Simulation summary

r2SCAN gives Cu2MgIn2S5 (Cm) a shear modulus of 25 GPa and a Young's modulus of 67.1 GPa. r2SCAN predicts that AsGe2Hg2P3 (C2) has a shear modulus of 38 GPa and a Young's modulus of 96 GPa. r2SCAN gives Si3Y2Zn(011) surface (Fddd) a work function of 4.1 eV. r2SCAN gives K5Te3 (I4/m) a bulk modulus of 17 GPa. r2SCAN+rVV10 gives K2Cu(C2O4)2·4H2O (P21/c) a density of 2.30 g/cm³, an energy above competing phases of 51 meV/atom and a cohesive energy of 4.60 eV/atom. r2SCAN gives beta-VTeO4 (P21/c) (remark: the magnetic order is undecided) a largest atomic moment of 0.69 μB, a magnetisation of 0.14 T and a lead of parallel spins over the best other order of 0.0 meV per magnetic atom. r2SCAN predicts that V3AsN (Cmcm) has a bulk modulus of 159 GPa. r2SCAN+DMFT at 600 K with U = 8.8 eV predicts that CaO6TeV (P-31c) (u: 8.8, double counting: following, bands: r2scan, kelvin: 600) has a magnetic ions' share of the states at the poorer edge of the gap by DMFT, taken as 0 if there is no gap or a wide band sets it of 79 %. r2SCAN predicts that FeNb4P (P4/nbm) has a bulk modulus of 195 GPa. r2SCAN predicts that Al3CuLa (I4mm) has a magnetic moment of 0.0 μB/atom. r2SCAN predicts that AlCoCsF6(112) surface (Imma) (remark: perhaps lowered by a distortion) has a surface energy of 0.7 J/m2. r2SCAN predicts that P2Sc3 (Pnma) has a volume of 19 Å³/atom.